{"compound": "In2Se5", "space_group": "Cc", "method": "r²SCAN+rVV10", "mean Bader charge (In) [e]": 1.12, "mean Bader charge (Se) [e]": -0.45}
{"compound": "LiNd4AuO8", "space_group": "Cmmm", "method": "r2SCAN", "mean electron effective mass [m_e]": 1.30}
{"compound": "Br5 Co1 Cu1 K1", "space_group": "C2/c, no. 15", "method": "r²SCAN+U+rVV10", "hole mass (at 19° from c) [m_e]": 7.2, "hole mass (at 19° from the normal to the bc plane) [m_e]": 12, "hole mass (along b) [m_e]": 25}
{"compound": "Cr5 S8 Zn1", "space_group": "I-4m2, no. 119", "method": "r2SCAN", "effective density of valence states at 300 K [per cm³]": 1.3e+20, "distance to the next valence band of its spin [eV]": 0.00, "distance to the valence top of the other spin [eV]": 1.12}
{"compound": "sodium chromium pyrophosphate", "space_group": "P2_1/c, no. 14", "method": "r²SCAN+U shifted to the HSE06 gap", "refractive index at 589 nm (at 4° from a)": 1.67, "refractive index at 589 nm (along b)": 1.70, "refractive index at 589 nm (nearly perpendicular to the ab plane)": 1.71}
{"compound": "Ag2 Cs2 Np1 Te4", "space_group": "C2/m, no. 12", "method": "r²SCAN+rVV10", "electron mass (at 3° from a) [m_e]": 2.1, "electron mass (along b) [m_e]": 4.4, "electron mass (at 3° from the normal to the ab plane) [m_e]": 8.8}
{"compound": "F6 Fr1 In1 Mg1", "space_group": "Imma, no. 74", "method": "r2SCAN", "hole mass (along a) [m_e]": 5.3, "hole mass (along c) [m_e]": 24, "hole mass (along b) [m_e]": 26}
{"compound": "Br1 C1 Gd2 N3", "space_group": "Cmmm, no. 65", "method": "r2SCAN", "bulk over shear modulus": 2.51, "longitudinal sound speed [km/s]": 4.60, "transverse sound speed [km/s]": 2.35, "mean sound speed [km/s]": 2.63, "Debye temperature [K]": 307, "minimum lattice thermal conductivity [W/(m K)]": 0.79}
{"compound": "Br6 V1 Zr1", "space_group": "P-31m, no. 162", "method": "r²SCAN+U+rVV10", "mean field temperature [K]": 89, "Curie Weiss temperature [K]": -89, "magnon bandwidth [meV]": 15, "fastest magnon speed [km/s]": 15, "slowest magnon speed [km/s]": 1.4}
{"compound": "K1 S2 Ti1", "space_group": "R-3m, no. 166", "method": "r2SCAN", "mean Bader basin volume (K) [Å³]": 19.5, "mean Bader basin volume (Ti) [Å³]": 9.9, "mean Bader basin volume (S) [Å³]": 27.2}
{"compound": "Ag1 Na3 Np3 S8", "space_group": "R-3m, no. 166", "method": "r2SCAN", "nearest neighbours (Np–S) [Å]": 2.68, "nearest neighbours (Ag–S) [Å]": 2.81, "nearest neighbours (Na–S) [Å]": 2.87}
{"compound": "L10 silver antimony telluride", "method": "r²SCAN+rVV10", "elastic constant (C11) [GPa]": 83.4, "elastic constant (C12) [GPa]": 61.9, "elastic constant (C13) [GPa]": 31.5, "elastic constant (C33) [GPa]": 125, "elastic constant (C44) [GPa]": 16.3, "elastic constant (C66) [GPa]": 45.6}